Computed values

Calculations on orthorhombic HgTaS₂ (Aem2) (wavelength: 1100, thickness: 10) with r²SCAN, from the optical spectrum yield a plasma energy of the free electrons of 3.33 eV.
With DFT-PBEsol, we obtain for tetragonal SrNi₂GeSi (I4mm) a volume of 16.7 Å³/atom.